formula; case; method; result
transition state of the gas-phase abstraction Si(CH3)3(N(CH3)2) + CF3 → Si(CH2)(CH3)2(N(CH3)2) + CHF3; on the doublet potential energy surface; ωB97X-D3(BJ); "breaking C–H bond length 1.30 angstrom; MBO of the breaking C–H bond 0.59; incipient C–H bond distance 1.40 angstrom; MBO of the forming C–H bond 0.44"
gas-phase abstraction Ir(EtCp)(CO)2 + O → Ir(cyclo[C(CH2CH2)CHCHCHCH])(CO)2 + OH; -; ωB97X-D3(BJ); "C–H bond distance (reacting bond, first reactant) 1.10 angstrom; first-reactant Mayer bond order for the C–H bond that undergoes reaction 0.97; Hirshfeld charge of Ir in the first reactant 0.04 e; first-reactant Hirshfeld net charge on the reacting C -0.12 e"